DFT results

tetragonal AgRe2Ti3 in P4/mmm by r2SCAN+rVV10 -> mean atomic volume 15.7 A^3/atom
cubic Hg3MgTe4 in P-43m by r2SCAN+rVV10 -> mean atomic volume 34.4 A^3/atom